Simulation summary

crystal	space group	case	functional	remark	ordinary weak-field Hall coefficient at 295 K (negative if electron-like) [×10⁻¹⁰ m³/C]
AgCd	Pm-3m	r2SCAN structure	PBEsol + Boltzmann transport with a constant relaxation time	the same calculation in r2SCAN missed its lab check on Hall coefficients for a constant mean free path; the lattice has imaginary phonons at 295 K in one or more functionals; the mean Hall coefficient's sign depends on the scattering that is assumed	-0.074